Calculated properties

At the r2SCAN level, chalcopyrite NaPN2 (space group I-42d) shows a lowest optical phonon at the zone centre (negative if imaginary) of 149.7 cm⁻¹, a mean electronic relative permittivity of 3.782, a long-wavelength refractive index (mean over directions) of 1.945 and a birefringence (extraordinary less ordinary index) of -0.015.
At the PET-OMat-S (machine-learned potential) level, ZnMoO4 (space group P2/c) shows a lowest optical phonon at the zone centre (negative if imaginary) of 92.43 cm⁻¹.
At the r2SCAN level, Ga2In3ScN6 (space group P3m1) shows a lowest optical phonon at the zone centre (negative if imaginary) of 50.36 cm⁻¹.
According to PET-MAD-S 1.6 (machine-learned potential), AlSc2N3 (space group I4/mmm) (uniaxial strain ε = +0.75% along [001]) has a lowest optical phonon at the zone centre (negative if imaginary) of 100.5 cm⁻¹.